r2SCAN+rVV10 predicts that the etch step (*O)3Si(OSi(CH3)3) + HF(g) + HF(g) → (*O)3SiF + HF(g) + Si(CH3)3(OH)(g) (HF replacing OSi(CH3)3, with a second HF as the proton's relay) on amorphous SiO2 carrying 2.1 O-bound trimethylsilyl groups and 2.1 OH on each square nanometer (surface Si with pre-reaction bonds to O of 1.59, 1.61, 1.65 and 1.65 Å, of which the 1.59 Å one breaks, lateral cell area 1.45 nm²) (remark: not checked against measurements; one patch of a glass that a learned potential made; one site of one small amorphous model) has a co-adsorption energy of both molecules before reaction (negative if bound) of -1.01 eV.